Formula, Space group, Functional, Volume [Å³/atom]
MgSnP2, Pca21, r2SCAN, 25.0